With DFT (PBEsol), we obtain for Ti segregated at the fcc Cu Σ5 (310)[001] symmetric tilt GB (number of solute atoms per unit GB area = 1.24 nm⁻²) (remark: the same calculation in r2SCAN missed its lab check) a solute segregation energy from its most stable site in bulk Cu to the most favourable segregation site (negative for exothermic segregation) of -0.80 eV. Calculations on an ordered monolayer of the phosphonic acid C6H7O3P (R-PO(OH)2 → RPO3H* + H*, R = phenyl, H* on a surface anion) on adsorbate-free monoclinic HfO2(001) surface (coverage 2.53 molecules nm⁻², 2 per surface cell) with BEEF-vdW on rev-vdW-DF2 geometries (remark: this kind of calculation missed its lab check; such changes were mostly too negative; protons moved, so the layer isn't quite the equation's product; includes a rearrangement of the surface) yield a ΔΦ (vacuum level shift, no band bending) of -2.23 eV. With rev-vdW-DF2, we obtain for the elementary step CH3C(C)CHC(C)CH3* + * → CH3C(C)CHC(C)CH2* + H* on Ru(0001) a length of the breaking C-H bond in the transition state of 1.65 angstrom, a rigid-slab imaginary frequency at the first-order saddle point, given as a positive number of 961 cm-1, a net Bader charge of the adsorbate at the transition state of -1.12 e and a ZPE difference between transition state and initial state of -0.18 eV. With transition-state theory on rev-vdW-DF2//r²SCAN+rVV10, we obtain for the reaction Ge2H6(g) + H* → GeH3* + GeH4(g) (exchange with a surface group; the molecule's Ge atom gives one of its own H atoms to the leaving group, and takes the surface's) at a surface Si atom on Si(001)-(2×1):H at an in-plane strain of −1.5% (2.29 nm² slab cell) (remark: not checked against measurements) a log10(rate/s⁻¹) per free site from the gas at 1 Torr, 400 °C of -7.5, a log10(rate/s⁻¹) per free site from the gas at 1 Torr, 600 °C of -5.1, a log10(rate/s⁻¹) per free site from the gas at 1 Torr, 800 °C of -3.5, a log10(rate/s⁻¹) per free site from the gas at 1 Torr, 1000 °C of -2.4, a lg(k/s⁻¹), adsorbed state → TS, at 400 °C of 1.6 and a lg(k/s⁻¹), adsorbed state → TS, at 600 °C of 4.3. With B2GP-PLYP-D3(BJ)//ωB97X-D3(BJ), we obtain for the gas-phase dissociative ionization e⁻ + MoMe(CO)2 → Mo(CO)2⁺ + CH3 + 2 e⁻ (remark: not checked against measurements) a thermochemical reaction threshold ΔE(0 K) of 9.69 eV. Calculations on an O atom (bonded to 2 In and 2 Ga; 3.30 Å from the defect) at interstitial H (charge -1; as H on metal; nearest metals In at 1.8 Å, In at 2.1 Å, Zn at 2.9 Å, In at 3.4 Å and In at 3.5 Å) in low-density a-InGaZnO4 (ρ = 5.53 g/cm³) with r2SCAN meta-GGA (remark: such values missed their lab check; a learned potential made the glass; usually not the lowest form at this charge) yield a C_Q (e²qQ/h) of ¹⁷O of 2.71 MHz and an electric field gradient asymmetry parameter of 0.79. Calculations on gaseous LaFCl2 (name: dichlorofluorolanthanum) with ωB97M-V//ωB97X-D3(BJ) yield an E(cation, optimized) − E(cation, neutral geometry) of -1.28 eV and an energy of the optimised anion relative to the vertically formed anion of -0.08 eV. With r²SCAN+rVV10//rev-vdW-DF2, we obtain for CH2CNC adsorbed on Ni(111) (remark: the same calculation in rev-vdW-DF2 missed its lab check) an E_form (ref. CH4(g), NH3(g), H2(g)) of 5.31 eV. Calculations on the reaction Hf-O-H* + AlMe3 → Hf-O-AlMe2* + CH4 (next cycle's ligand exchange; following O-H* + HfCl4 → O-HfCl3* + HCl and then O-HfCl3* + H2O → O-HfCl2(OH)* + HCl and then O-HfCl2(OH)* + H2O → O-HfCl(OH)2* + HCl and then O-HfCl(OH)2* + H2O → O-Hf(OH)3* + HCl; the grafted Hf is bonded to one O and one OH of the surface) on SiO2(101) surface (α-cristobalite) bearing 4.9 OH/nm² as single silanols (1.63 nm² slab cell) with rev-vdW-DF2//r²SCAN+rVV10 (remark: not checked against measurements) yield an adsorption energy prior to reaction, negative for binding of -1.34 eV, a net reaction energy including product desorption, from separated reactants to separated products of -2.08 eV, an overall reaction energy at the best site found, separated reactants to separated products of -2.35 eV, a reaction energy from separated reactants to adsorbed products, before desorption of -2.17 eV and a desorption energy of the gaseous product of 0.09 eV. Calculations on the reaction AsH3(g) → AsH2* + H* (dissociative adsorption) at the two atoms of one dimer (bare Si and bare Si) on clean Si(001)-2×1 with one C atom at the nearest top-layer site of the same type, not bonded to the site (2.36 nm² slab cell) with transition-state theory on rev-vdW-DF2//r²SCAN+rVV10 (remark: r2SCAN+rVV10 missed its lab check on barriers) yield a lg(k/s⁻¹), adsorbed state → TS, at 800 °C of 10.3 and a lg(k/s⁻¹), adsorbed state → TS, at 1000 °C of 10.7. With ωB97M-V//ωB97X-D3(BJ), we obtain for the gas-phase dissociative ionization e⁻ + InMe2(OSiH3) → InMe(OSiH3) + CH3⁺ + 2 e⁻ (remark: not checked against measurements) a thermochemical reaction threshold ΔE(0 K) of 12.42 eV. With r²SCAN molecular dynamics, we obtain for the Al PKA in aluminum oxide (corundum, PKA CN = 6 (O), N = 190 atoms, T = 0 K, impulse ~3° off a ligand→PKA vector and 14° off a PKA→ligand vector, polar angle 61° from c, impact parameter b = 0.5 Å for the O atom 1.9 Å ahead, one MD run with E_PKA = 29.7 eV) an instantaneous KE of the primary recoil (t = 37.24 fs) of 0.14 eV, an instantaneous KE of the primary recoil (t = 55.49 fs) of 0.24 eV, an instantaneous KE of the primary recoil (t = 81.74 fs) of 0.34 eV, an instantaneous KE of the primary recoil (t = 120.12 fs) of 2.38 eV, an instantaneous KE of the primary recoil (t = 181.27 fs) of 0.28 eV and an instantaneous KE of the primary recoil (t = 270.56 fs) of 0.03 eV. With r²SCAN+rVV10, we obtain for w-AlN:B with B at 16.7% of cation sites, filling adjacent (0001) cation layers successively (Al40B8N48 periodic cell, no epitaxial constraint, relaxed lattice, free of domain walls) (remark: not checked against measurements) an e33 of 1.59 C/m2, an e31 of -0.41 C/m2, an e15 of -0.32 C/m2 and a piezoelectric modulus e31,f of a laterally clamped film of -0.86 C/m2. With DFT-LDA, we obtain for a 3-layer stack of H-MoTe2 in AbA BcB AbA stacking (sites lettered from the bottom, anions in capitals, doped by two symmetric gates, carriers at 300 K, atoms held fixed) (remark: not checked against measurements) a fraction of the 2DEG in layer 1 from the bottom at sheet density ns = 1×10¹³ cm⁻² of 0.31, a fraction of the 2DEG in layer 2 from the bottom at sheet density ns = 1×10¹³ cm⁻² of 0.38, a fraction of the 2DEG in layer 3 from the bottom at sheet density ns = 1×10¹³ cm⁻² of 0.31, a fraction of the 2DEG in layer 1 from the bottom at sheet density ns = 3×10¹³ cm⁻² of 0.32, a fraction of the 2DEG in layer 2 from the bottom at sheet density ns = 3×10¹³ cm⁻² of 0.35 and a fraction of the 2DEG in layer 3 from the bottom at sheet density ns = 3×10¹³ cm⁻² of 0.32. With rev-vdW-DF2, we obtain for lone calcium adatom on suspended monolayer 1H-TaS2 with a tantalum monovacancy (at its landing site) (remark: the same calculation in r2SCAN+rVV10 missed its lab check) a distance of the atom from the monolayer mid-plane of 3.18 angstrom. Calculations on V substituting for Mo at the unstable stacking fault for 1/2[1-11] slip on (110) in cubic molybdenum (Im-3m) with r2SCAN meta-GGA yield a Bader charge on V at the site closest to the fault plane of 0.70 e, a shortest interatomic distance from V at the site adjacent to the fault plane (closest site) of 2.675 angstrom, a Bader charge of V far from the fault of 0.74 e, a shortest interatomic distance to V at a site far from the fault of 2.713 angstrom and a V_rel (far from the fault) of -2.4 Å^3. With DD-PBE0 on HSE06 geometries, we obtain for the V_In-Ga_In complex in cubic indium(III) oxide (charge 0, spin 1/2, on the In site with 6 O at a mean 2.19 Å and the In site with 6 O at a mean 2.19 Å, about C1 symmetry, nucleus: In with 6 O at 2.13 to 2.44 Å, 3.28 Å from the atom with the most spin) (remark: the isotropic part lacks core polarization) a ¹¹⁵In isotropic hyperfine constant of -31.8 MHz and an axial hyperfine parameter b for indium-115 (with A∥ = a + 2b) of 0.76 MHz. Calculations on the Na_Zn-F_O complex in wurtzite zinc oxide (charge 0, atom: F with 3 Zn at 2.10 to 2.13 Å and 1 Na at 2.19 Å, part of the defect) with PBEsol ΔSCF on r²SCAN geometries (remark: such values missed their lab check, which had only other elements) yield a F 1s core-level shift with respect to F_O in the +1 charge state of -0.37 eV. With RPBE, we obtain for H2S on an otherwise clean Rh(111) surface (coverage 1.01 per nm², reacted: split into S (on Rh) and 2 × H (on Rh), 2 S-H bonds opened) (remark: the same calculation in r2SCAN+rVV10 missed its lab check; other products may be lower) an energy of reactive adsorption from the gas phase, negative for exothermic adsorption of -2.59 eV. Calculations on the reaction Hf(NMe2)4 → C8H23HfN4* + H* (by C-H scission; Hf(NMe2)4 = tetrakis(dimethylamido)hafnium) at a full inhibitor layer of chlorotrimethylsilane (bound by SiMe3Cl → SiC3H9* + Cl*; 2.0 per nm²), less one molecule per cell, on bare W(110) (1.48 nm² cell) with rev-vdW-DF2//r²SCAN+rVV10 (remark: not checked against measurements; an unconfirmed saddle; the inhibitors move aside, over an unknown barrier) yield a transition-state energy relative to the separated reactants of -1.62 eV, an activation barrier from the adsorbed state of 0.39 eV and a shift of the transition-state energy by the inhibitor, inhibited less uninhibited surface, each at its best site of 1.42 eV. Calculations on the gas-phase ligand exchange Ni(CH2CHCH2)Cp + AlCl3 → Ni(CH2CHCH2)Cl + AlCpCl2 with ωB97M-V//ωB97X-D3(BJ) (remark: not checked against measurements) yield an enthalpy of reaction at 298 K of 96.3 kJ/mol, a ΔG of reaction at 100 °C and 1 bar of 83.3 kJ/mol, a ΔG of reaction at 200 °C and 1 bar of 80.0 kJ/mol, a ΔG of reaction at 300 °C and 1 bar of 76.8 kJ/mol and a ΔG of reaction at 400 °C and 1 bar of 73.7 kJ/mol. With a mean-field microkinetic model on optB88-vdW//rev-vdW-DF2 (worse than guessing on published processes), we obtain for thermal ALD of Ni2Si on Ni-terminated δ-Ni2Si(100) (axes b < a < c) from Ni(EtCp)2, then SiH4 (doses: 10 Pa for 2 s then 100 Pa for 10 s, with 5 s purges) (remark: this model missed its lab check; growth from the precursor alone may be false; the model has no sink for the precursor's carbon, so any that stays limits growth; saturation is unsure, as dense layers rebuild the surface; no growth of Ni2Si, with solid C favoured; that may be false, as this functional puts deposition too far uphill) a net per-cycle Ni growth at 100 °C of 0.00 atoms/nm² and a net per-cycle Si growth at 100 °C of 0.0065 atoms/nm². Calculations on the band of the wag of NH2 bonded to Si (one mode per cell) on amorphous Si3N4 with 4.3 NH2 and 4.3 NH per nm² (1.2 nm² cell) with r²SCAN+rVV10 (remark: not checked against measurements; one small patch, and a learned potential made the glass; less sure, as it couples to atoms that were held) yield an out-of-plane IR intensity per cell of 17 km/mol. With B2GP-PLYP-D3(BJ)//ωB97X-D3(BJ), we obtain for gaseous Ta(SH)4⁻ (singlet, anion of: tetrakis(sulfanyl)tantalum) (remark: a ground state's spin is unsure) an Eel(S = 1) − Eel(S = 0) of 0.09 eV. Calculations on Zn and Ti co-doped wurtzite AlN (16.7% and 16.7% of cation sites, respectively) ((0001) film, +1% biaxial strain, one Al32Zn8Ti8N48 SQS) with HSE06 on r²SCAN+rVV10 geometries (remark: this method missed its lab check) yield a theoretical band gap (counting any defect levels) of 2.55 eV. With HSE06-D3(BJ)//r²SCAN+rVV10, we obtain for the reaction La* + F* + SiBr4(g) → LaBr* + SiFBr3(g) at a top La atom (originally bonded to 9 F) on LaF3(0001) surface (lateral cell area of 1.33 nm²) (remark: not checked against measurements) a reaction energy of the ligand uptake step of -0.83 eV. Calculations on a neutral Fe atom interacting with a neutral Y atom in vacuum (for the lowest-energy unrestricted determinant found) with scalar-relativistic MP2 (remark: less sure, as one determinant describes the pair poorly; unlike r2SCAN's) yield a net number of unpaired electrons at 2 Å of 3. With HSE06 ΔSCF on r²SCAN geometries, we obtain for a Ga atom (neighbours O at 1.82, 1.83, 1.86 and 1.91 Å; nearest metal Zn at 3.00 Å) in amorphous In-Ga-Zn oxide (In:Ga:Zn = 2:2:1) (defect-free, quenched sample 8) (remark: not checked against measurements; a learned potential made the glass) a ΔEB(Ga 2p) with respect to the pristine-film Ga average of 0.06 eV. Calculations on an O atom (of a hydroxyl; neighbours Ga at 1.88 Å (which has 4 O), Ga at 2.08 Å (5 O); H at 0.977 Å; 0.98 Å from the defect) at interstitial H (charge +1; as a hydroxyl; nearest metals Ga at 2.4 Å, Ga at 2.5 Å, Ga at 2.5 Å, Ga at 2.7 Å and Ga at 2.8 Å) in non-crystalline Ga2O3 with r²SCAN ΔSCF (remark: a learned potential made the glass; without the cell's charged background, about 0.2 eV higher per unit of positive charge) yield a ΔEB(O 1s) with respect to the pristine-film O average of 0.88 eV. With r²SCAN+rVV10, we obtain for the band of the skeletal bend at Al bonded to four N (mixed with the rock of CH3 bonded to Al and Si; symmetric Si-C stretch of CH3 bonded to Si; the higher in wavenumber of 2 such; one mode per cell) at the reacting site after the step SiMe3(NMe2) → SiMe3* + NMe2* on bare AlN(10-10) (lateral cell size 0.9 nm²) (remark: the product may have lower forms; less sure, as it couples to atoms that were held) a portion of the band attributable to the stated motion of 27 %. With G0W0@r²SCAN + r²SCAN relaxation energies, we obtain for W_i in zircon-type ZrSiO4 (remark: a lower state may be missing; spin-orbit coupling matters here, and is left out; less sure for a partly filled d or f shell; the host's gap may be too narrow; not converged with the cell's size; not checked against measurements) an ε(+/0) − Ev of 5.38 eV. Calculations on the reaction Al(N(CH3)2)2(Cp)* → Al(N(CH3)2)(Cp)* + N(CH3)2* on Al-terminated Al3Ta(110) with r²SCAN+rVV10//rev-vdW-DF2 (remark: this method puts whole depositions too far uphill) yield a reaction energy with each species adsorbed separately of -0.01 eV.